First-principles data

r2SCAN+rVV10 gives NaRhTe2 (P-3m1) an electron density of states mass of 0.91 m_e, an effective density of conduction states at 300 K of 2.2e+19 per cm³, a distance to the next conduction band of 0.67 eV, a hole mass of 0.65 m_e, a hole density of states mass of 2.7 m_e and an effective density of valence states at 300 K of 1.1e+20 per cm³.
r2SCAN+rVV10 predicts that C11H9AgCl4N2O2 (P21) has an electron density of states mass of 19 m_e, an effective density of conduction states at 300 K of 2e+21 per cm³, a distance to the next conduction band of 0.00 eV, a hole mass of 10 m_e, a hole density of states mass of 8.1 m_e and an effective density of valence states at 300 K of 5.8e+20 per cm³.